{"compound": "PbCrIO6", "space_group": "P312, No. 149", "method": "r2SCAN meta-GGA", "V_zz(Pb) [×10²¹ V/m²]": -12.9, "asymmetry parameter of the electric field gradient at Pb": 0.01, "V_zz(Cr) [×10²¹ V/m²]": 1.41, "asymmetry parameter of the electric field gradient at Cr": 0.03, "magnitude of e²qQ/h at the Cr site [MHz]": 5.10, "highest-frequency Cr NQR line [MHz]": 2.55}